PBE0 predicts that a neutral vacant Ti site in tetragonal SrTiO<sub>3</sub> (space group I4/mcm) (40-site supercell) (remark: doubtful) has a net spin magnetic moment per cell of 4 Bohr magnetons.

DFT (PBE) gives substitutional C on the N site (next to 3 Ge) in rhombohedral Zr<sub>3</sub>Ge<sub>3</sub>N<sub>8</sub> (space group R3) (substitution level 1/16) a net spin magnetic moment per cell of 1 Bohr magnetons and a largest local magnetic moment (spin contribution) of 0.504 Bohr magnetons.

DFT (r2SCAN) predicts that substitutional Bi on the Zr site in orthorhombic zirconium oxide (ZrO<sub>2</sub>) (space group Ccce) ((110)-oriented, in-plane biaxial strain of +2%, 1 of 8 sites doped) has a net spin magnetic moment per cell of 1 Bohr magnetons and a largest local magnetic moment (spin contribution) of 0.172 Bohr magnetons.

hybrid DFT (HSE06) predicts that substitutional N on the O site (1-fold site) in tetragonal PbTiO<sub>3</sub> (space group P4mm) (with 16.7% nitrogen) (remark: doubtful) has a net spin magnetic moment per cell of 1 Bohr magnetons.

PBE+D3(BJ) gives germanium at the aluminum position (site 1 of 4) in Al₄TeSeS₂ (space group P3m1, #156) (site fraction 1/16) (remark: doubtful) a net spin magnetic moment per cell of 0.084 Bohr magnetons and a largest local magnetic moment (spin contribution) of 0.009 Bohr magnetons.

revPBE+D3(BJ) predicts that a neutral vacant N site (site 4 of 6) in monoclinic gallium aluminum nitride (GaAl<sub>5</sub>N<sub>6</sub>) (space group Cm) (24-site supercell) (remark: doubtful) has a net spin magnetic moment per cell of 0.122 Bohr magnetons and a largest local magnetic moment (spin contribution) of 0.038 Bohr magnetons.

DFT (PBE) gives Ta substituting for W in WO3 (space group P-421m) (25% Ta) (remark: doubtful: the moment doesn't fit the electron count, so bands are partly filled on this k-mesh) a net spin magnetic moment per cell of 0.555 Bohr magnetons and a largest local magnetic moment (spin contribution) of 0.121 Bohr magnetons.

rSCAN predicts that a neutral vacant Mg site (site 1 of 2) in monoclinic Mg<sub>2</sub>GeSiN<sub>4</sub> (space group Pc) (32-site supercell) has a net spin magnetic moment per cell of 2 Bohr magnetons and a largest local magnetic moment (spin contribution) of 0.354 Bohr magnetons.

DFT (PBEsol) predicts that a neutral interstitial Li atom in trigonal PbSiC<sub>2</sub> (space group P3m1) (36-site supercell) (remark: doubtful) has a net spin magnetic moment per cell of 0.174 Bohr magnetons and a largest local magnetic moment (spin contribution) of 0.008 Bohr magnetons.

DFT (PBEsol) gives a neutral vacant vanadium site in hexagonal aluminum vanadium carbide (AlVC<sub>2</sub>) (space group P6<sub>3</sub>mc) (32-site supercell) (remark: doubtful) a net spin magnetic moment per cell of 0.182 Bohr magnetons and a largest local magnetic moment (spin contribution) of 0.021 Bohr magnetons.

DFT (PBE) predicts that Hf substituting for Ta in ferroelectric LiTaO3 (space group R3c) (12.5% Hf) has a net spin magnetic moment per cell of 0.999 Bohr magnetons and a largest local magnetic moment (spin contribution) of 0.083 Bohr magnetons.

rev-vdW-DF2 predicts that substitutional Br on the S site (site 3 of 4) in trigonal indium gallium sulfide (InGa<sub>3</sub>S<sub>4</sub>) (space group P3m1) (substitution level 1/16) (remark: doubtful: the moment doesn't fit the electron count, so bands are partly filled on this k-mesh) has a net spin magnetic moment per cell of 0.556 Bohr magnetons and a largest local magnetic moment (spin contribution) of 0.050 Bohr magnetons.

DFT (PBE) gives substitutional Cl on the O site (site 3 of 3) in orthorhombic potassium lanthanum titanium oxide (KLaTi<sub>2</sub>O<sub>6</sub>) (space group Amm2) (substitution level 1/18) (remark: doubtful: the moment doesn't fit the electron count, so bands are partly filled on this k-mesh) a net spin magnetic moment per cell of 0.750 Bohr magnetons and a largest local magnetic moment (spin contribution) of 0.170 Bohr magnetons.

DFT (PBE) gives substitutional In on the Si site (site 5 of 5) in tetragonal PbGeSi<sub>14</sub> (space group P-42m) (substitution level 1/28) (remark: doubtful) a net spin magnetic moment per cell of 0.233 Bohr magnetons and a largest local magnetic moment (spin contribution) of 0.015 Bohr magnetons.

LAK gives substitutional Se on the Cl site in rhombohedral K<sub>2</sub>ClBr (space group R-3m) (substitution level 1/7) a net spin magnetic moment per cell of 1 Bohr magnetons and a largest local magnetic moment (spin contribution) of 0.526 Bohr magnetons.

DFT (PBEsol) predicts that substitutional B on the Si site in rhombohedral Ge<sub>3</sub>Si<sub>3</sub>N<sub>8</sub> (space group R3) (substitution level 1/6) (remark: doubtful) has a net spin magnetic moment per cell of 0.000 Bohr magnetons and a largest local magnetic moment (spin contribution) of 0.000 Bohr magnetons.

r2SCAN+rVV10 gives substitutional Sb on the Sn site in cubic barium titanium tin oxide (Ba<sub>2</sub>TiSnO<sub>6</sub>) (space group Fm-3m) (substitution level 1/4) (remark: doubtful) a net spin magnetic moment per cell of 0.407 Bohr magnetons and a largest local magnetic moment (spin contribution) of 0.108 Bohr magnetons.

RPBE predicts that substitutional P on the O site (next to 1 Ti and 2 Zr) in orthorhombic zirconium titanium oxide (ZrTiO<sub>4</sub>) (space group Pmc2<sub>1</sub>) (substitution level 1/16) has a net spin magnetic moment per cell of 1 Bohr magnetons and a largest local magnetic moment (spin contribution) of 0.699 Bohr magnetons.

r2SCAN+D3(BJ) gives a neutral W vacancy (site 2 of 3) in W3MoSSe7 (space group P3m1) (36-atom cell) (remark: doubtful: the moment doesn't fit the electron count, so bands are partly filled on this k-mesh) a net spin magnetic moment per cell of 0.739 Bohr magnetons and a largest local magnetic moment (spin contribution) of 0.091 Bohr magnetons.

DFT (LDA) predicts that substitutional C on the N site (next to 3 Al and 3 In) in rhombohedral scandium indium aluminum nitride (ScInAl<sub>2</sub>N<sub>4</sub>) (space group R3m) (substitution level 1/16) (remark: doubtful: the moment doesn't fit the electron count, so bands are partly filled on this k-mesh) has a net spin magnetic moment per cell of 0.705 Bohr magnetons and a largest local magnetic moment (spin contribution) of 0.295 Bohr magnetons.

DFT (LDA) gives substitutional W on the Nb site in schiavinatoite (BNbO<sub>4</sub>) (substitution level 1/6) a net spin magnetic moment per cell of 0.999 Bohr magnetons.

DFT (r2SCAN) gives a neutral vacant vanadium site in tetragonal scheelite BiVO<sub>4</sub> (space group I4<sub>1</sub>/a) (24-site supercell) a net spin magnetic moment per cell of 1 Bohr magnetons and a largest local magnetic moment (spin contribution) of 0.172 Bohr magnetons.

DFT (PBE) gives a neutral Si vacancy (next to 4 Sc, 2 Si and 3 V) in ScVSi2 (space group Pmn21) (32-atom cell) (remark: doubtful: the moment doesn't fit the electron count, so bands are partly filled on this k-mesh) a net spin magnetic moment per cell of 1.46 Bohr magnetons and a largest local magnetic moment (spin contribution) of 0.233 Bohr magnetons.

DFT (LDA) predicts that substitutional P on the O site (site 2 of 3) in orthorhombic CO<sub>2</sub> (space group Ima2) (with 6.25% phosphorus) has a net spin magnetic moment per cell of 1 Bohr magnetons and a largest local magnetic moment (spin contribution) of 0.722 Bohr magnetons.